At the r²SCAN level, BaNb4O6 in P4/mmm shows a mean phonon frequency of 320 cm-1, a Debye temperature of the mean phonon frequency of 613 K, a widest phonon gap of 51 cm-1, a zero point energy of 59.4 meV/atom and an isochoric specific heat at 298 K of 0.365 J/(g K).

At the r2SCAN+rVV10 level, orthorhombic SrCa₃Te₄ in Cmmm shows a mean phonon frequency (Sr) of 115 cm-1, a mean phonon frequency (Ca) of 155 cm-1 and a mean phonon frequency (Te) of 92 cm-1.

According to r2SCAN+U, monoclinic ZnMnTi(PO₄)₃ in Cc has a mean phonon frequency (Zn) of 129 cm-1, a mean phonon frequency (Mn) of 292 cm-1, a mean phonon frequency (Ti) of 336 cm-1, a mean phonon frequency (P) of 641 cm-1 and a mean phonon frequency (O) of 506 cm-1.

According to r²SCAN, trigonal Na₂GeTeO₆ in P3̄1c has a mean phonon frequency (Na) of 206 cm-1, a mean phonon frequency (Ge) of 285 cm-1, a mean phonon frequency (Te) of 256 cm-1 and a mean phonon frequency (O) of 482 cm-1.